| formula | case | method | remark | Bader effective charge of F [e] | approximate partial atomic volume of fluorine [Å3] | largest displacement of any host atom (here O) [Å] |
|---|---|---|---|---|---|---|
| an extra F atom in amorphous Ti47N33O20 | in one cell, at the most stable site, with nearby atoms Ti 2.07, Ti 2.15, Ti 2.17 Å away | DFT-r2SCAN | a most stable site has a host atom moved to another place, and a lower one may have been missed; a learned potential made the glass | -0.80 | 6.8 | 2.41 |